DFT results

optB88-vdW on rev-vdW-DF2 geometries predicts that an ordered monolayer of the aminosilane C14H16F17NSi (O-H* + R-SiMe2(NMe2) → O-SiMe2R* + HNMe2, R = 1H,1H,2H,2H-perfluorodecyl) on hydroxylated α-Al2O3(1-102) with 4.1 terminal and 4.1 bridging OH per nm² (remark: not checked against measurements; a small difference, which magnifies errors) has a reaction energy per added molecule (on going from 2.05 to 2.74 per nm², negative if favourable) of -1.6 eV.
optB88-vdW on rev-vdW-DF2 geometries gives an ordered monolayer of the silanetriol C18H40O3Si (O-H* + R-Si(OH)3 → O-Si(OH)2R* + H2O, R = octadecyl) on hydroxylated rutile SnO2(110), with 4.7 terminal OH and 4.7 bridging OH per nm² (remark: not checked against measurements; sensitive to the slab's thickness; the silanes aren't cross-linked; a small difference, which magnifies errors) a reaction energy per added molecule (on going from 3.11 to 4.66 per nm², negative if favourable) of -2.0 eV.
r2SCAN+rVV10 on rev-vdW-DF2 geometries gives an ordered monolayer of the carboxylic acid C5H10O2 (R-COOH → RCOO* + ½ H2, R = butyl) on clean TiC(100) surface (remark: not checked against measurements; a small difference, which magnifies errors) a reaction energy per added molecule (on going from 3.57 to 4.29 per nm², negative if favourable) of -1.1 eV and a reaction energy per added molecule (on going from 4.29 to 5.36 per nm², negative if favourable) of -1.1 eV.
rev-vdW-DF2 gives an ordered monolayer of the amine C18H39N (R-NH2 → RNH2*, R = octadecyl) on clean RuO2(110) surface (remark: not checked against measurements; r2SCAN+rVV10's magnetism here may be an artefact; a small difference, which magnifies errors; at one density or more, without spin, though the layer may be magnetic) a reaction energy per added molecule (on going from 2.55 to 3.40 per nm², negative if favourable) of -2.8 eV and a reaction energy per added molecule (on going from 3.40 to 5.10 per nm², negative if favourable) of -1.6 eV.
r2SCAN+rVV10 on rev-vdW-DF2 geometries gives an ordered monolayer of the thiol C10H5F17S (R-SH → RS* + H*, R = 1H,1H,2H,2H-perfluorodecyl, H* on a surface anion) on bare m-ZrO2(001) surface (remark: not checked against measurements; the surface may rebuild to a lower form; a small difference, which magnifies errors; at one density or more, includes a rearrangement of the surface) a reaction energy per added molecule (on going from 1.86 to 2.48 per nm², negative if favourable) of -2.6 eV and a reaction energy per added molecule (on going from 2.48 to 3.73 per nm², negative if favourable) of -2.2 eV.
BEEF-vdW on rev-vdW-DF2 geometries gives an ordered monolayer of the alkyne C14H26 (R-C≡CH → RCC* + ½ H2, R = dodecyl) on bare Pt(111) (remark: not checked against measurements; a small difference, which magnifies errors) a reaction energy per added molecule (on going from 3.75 to 4.28 per nm², negative if favourable) of -0.4 eV and a reaction energy per added molecule (on going from 4.28 to 5.00 per nm², negative if favourable) of 0.0 eV.
BEEF-vdW on rev-vdW-DF2 geometries predicts that an ordered monolayer of the carboxylic acid C12H25NO2 (R-COOH → RCOO* + H*, R = 11-aminoundecyl, H* on a surface anion) on bare m-HfO2(001) surface (remark: not checked against measurements; the surface may rebuild to a lower form; a small difference, which magnifies errors; at one density or more, includes a rearrangement of the surface) has a reaction energy per added molecule (on going from 2.53 to 3.79 per nm², negative if favourable) of -2.0 eV.
rev-vdW-DF2 predicts that an ordered monolayer of the sulfonic acid C18H38O3S (R-SO3H → RSO3* + H*, R = octadecyl, H* on a surface anion) on clean AlN(10-10) surface (remark: not checked against measurements; a small difference, which magnifies errors) has a reaction energy per added molecule (on going from 2.59 to 3.24 per nm², negative if favourable) of -6.6 eV and a reaction energy per added molecule (on going from 3.24 to 4.32 per nm², negative if favourable) of -4.1 eV.
BEEF-vdW on rev-vdW-DF2 geometries gives an ordered monolayer of the amine C8H19N (R-NH2 → RNH2*, R = octyl) on wurtzite ZnO, clean (10-10) surface (remark: not checked against measurements; a small difference, which magnifies errors) a reaction energy per added molecule (on going from 2.98 to 3.98 per nm², negative if favourable) of -1.2 eV and a reaction energy per added molecule (on going from 3.98 to 4.47 per nm², negative if favourable) of -0.5 eV.
r2SCAN+rVV10 on rev-vdW-DF2 geometries gives an ordered monolayer of the alcohol C12H26O (R-OH → RO* + ½ H2, R = dodecyl) on pristine (110) facet of Ta (remark: not checked against measurements; a small difference, which magnifies errors) a reaction energy per added molecule (on going from 3.72 to 4.35 per nm², negative if favourable) of -2.9 eV and a reaction energy per added molecule (on going from 4.35 to 5.21 per nm², negative if favourable) of -2.8 eV.
optB88-vdW on rev-vdW-DF2 geometries gives an ordered monolayer of the phosphonic acid C12H11O3P (R-PO(OH)2 → RPO3H* + ½ H2, R = biphenyl-4-yl) on bare Rh(111) (remark: not checked against measurements; a small difference, which magnifies errors) a reaction energy per added molecule (on going from 3.22 to 4.02 per nm², negative if favourable) of -3.7 eV and a reaction energy per added molecule (on going from 4.02 to 4.60 per nm², negative if favourable) of -0.7 eV.
BEEF-vdW on rev-vdW-DF2 geometries gives an ordered monolayer of the carboxylic acid C9H18O2 (R-COOH → RCOO* + ½ H2, R = octyl) on pristine (111) facet of Al (remark: not checked against measurements; a thicker slab binds a little more weakly; a small difference, which magnifies errors) a reaction energy per added molecule (on going from 3.63 to 4.15 per nm², negative if favourable) of -2.3 eV and a reaction energy per added molecule (on going from 4.15 to 4.84 per nm², negative if favourable) of -1.4 eV.
r2SCAN+rVV10 on rev-vdW-DF2 geometries gives an ordered monolayer of the phosphonic acid C6H7O3P (R-PO(OH)2 → RPO3* + H2, R = phenyl) on bare Au(111) (remark: not checked against measurements; without the herringbone reconstruction; a small difference, which magnifies errors) a reaction energy per added molecule (on going from 3.43 to 3.92 per nm², negative if favourable) of 0.6 eV and a reaction energy per added molecule (on going from 3.92 to 4.58 per nm², negative if favourable) of 0.7 eV.
r2SCAN+rVV10 on rev-vdW-DF2 geometries gives an ordered monolayer of the alkyne C20H38 (R-C≡CH → RCC* + ½ H2, R = octadecyl) on pristine (111) facet of Ni (remark: not checked against measurements; a small difference, which magnifies errors) a reaction energy per added molecule (on going from 3.85 to 4.81 per nm², negative if favourable) of -3.4 eV and a reaction energy per added molecule (on going from 4.81 to 5.50 per nm², negative if favourable) of -3.8 eV.
rev-vdW-DF2 gives an ordered monolayer of the phosphonic acid C11H25O4P (R-PO(OH)2 → RPO3H* + ½ H2, R = 11-hydroxyundecyl) on clean RuAl(110) surface (remark: not checked against measurements; r2SCAN+rVV10's magnetism here may be an artefact; a small difference, which magnifies errors) a reaction energy per added molecule (on going from 3.19 to 3.99 per nm², negative if favourable) of -2.5 eV.
rev-vdW-DF2 predicts that an ordered monolayer of the carboxylic acid C5H10O2 (R-COOH → RCOO* + ½ H2, R = butyl) on pristine (111) facet of Ir (remark: not checked against measurements; a thicker slab probably binds a little more strongly; a small difference, which magnifies errors) has a reaction energy per added molecule (on going from 3.93 to 4.49 per nm², negative if favourable) of -1.0 eV and a reaction energy per added molecule (on going from 4.49 to 5.24 per nm², negative if favourable) of -0.9 eV.